Sr2Pt4GeSi3 in P-4m2 / r2SCAN / bulk resistivity times mean free path along the axis where the product is largest: 48.9 ×10⁻¹⁶ Ω m²
GaPt8Pd2 in C2/m, No. 12 / r2SCAN / absorption cross section per particle volume (C_abs/V) for a small sphere immersed in water, 400 to 700 nm: 13 μm²/μm³ / absorption cross section per particle volume (C_abs/V) for a small sphere immersed in water, 700 to 1350 nm: 2.5 μm²/μm³
Al2Cu4Ca3 in C2/m, No. 12 / r2SCAN / ε_2^inter(3 eV): 3.8 / ε_2^inter(5 eV): 5.4
Rh5FeMn4 in P4/mmm, No. 123 / r2SCAN / ε_2^inter(3 eV): 15 / ε_2^inter(5 eV): 8.7
ScCoCsCl6 in C2, No. 5 / r2SCAN+U+rVV10 / local magnetic moment on Co: 2.68 μ_B
Mg9LaSr2 in R-3m, No. 166 / r2SCAN / ε_2^inter(3 eV): 8.0 / ε_2^inter(5 eV): 2.2
Zn2IrRuCo2Ta2 in P-4m2, No. 115 / r2SCAN / DOS(E_F) (with SOC): 0.28 per eV per atom / atomization energy per atom with SOC: 5.34 eV/atom
L12 Zn3Ti in Pm-3m, No. 221 / r2SCAN / mean Bader effective charge Q_B of Ti: 1.24 e / mean Bader effective charge Q_B of Zn: -0.41 e
La2NiIrO6 in P21/c / r2SCAN+U / La 5d PDOS per atom integrated over occupied states: 1.1 / lanthanum 5d band centre (filled states only, valence band top at zero): -4.27 eV / La 4f PDOS per atom integrated over occupied states: 0.2 / lanthanum 4f band centre (filled states only, valence band top at zero): -3.10 eV / Ni 3d PDOS per atom integrated over occupied states: 8.2 / nickel 3d band centre (filled states only, valence band top at zero): -3.95 eV
VO2 in Pbca, No. 61 / r2SCAN+U / Curie temperature T_C: 169 K / magnetic transition temperature from mean-field theory (MFT): 215 K / Curie–Weiss temperature: 215 K / spin wave (SW) bandwidth W_SW: 168 meV / spin wave stiffness parameter D_sw: 245 meV Å² / A_ex: 3.2 pJ/m [observed: VO2 (rutile, P42/mnm): Curie-Weiss temperature -720 K (magnetic susceptibility)]
SnInAg5 in P4/mmm, No. 123 / r2SCAN / Ag 4d partial density of states at the Fermi level per eV per Ag atom: 0.062 / In 5s partial density of states at the Fermi level per eV per In atom: 0.11 / In 5p partial density of states at the Fermi level per eV per In atom: 0.65 / Sn 5s partial density of states at the Fermi level per eV per Sn atom: 0.066 / Sn 5p partial density of states at the Fermi level per eV per Sn atom: 0.70
Ga2Na7P5 in P21/m, No. 11 / r2SCAN shifted to the HSE06 gap / RI (long-wavelength limit): 2.73 / electronic part of the relative permittivity (ε_el): 7.46 / n at 589 nm: 3.21 / Δn (long-wavelength limit): 0.162 / refractive-index anisotropy at 589 nm: 0.223 / energy at which direct absorption first reaches 1 per micrometre: 2.06 eV